| Formula | System | Theory | Remark | Initial-state chemical shift of the Zn 1s binding energy from its mean in the defect-free film [eV] | Zn 1s binding energy shift in the initial-state approximation, relative to the same atom without the defect [eV] |
|---|---|---|---|---|---|
| amorphous In-Zn oxide (In:Zn = 1:2) | Zn atom (bonded to 4 O; 3.68 Å from the defect) at an O vacancy holding two H (charge 0; as two H on metals; the missing O was bonded to 2 In and 1 Zn; nearest metals Zn at 1.8 Å, In at 1.9 Å, In at 2.4 Å, In at 3.1 Å and Zn at 3.6 Å) | r²SCAN | not checked against measurements; a learned potential made the glass; with the core hole its sign may differ | 0.08 | 0.00 |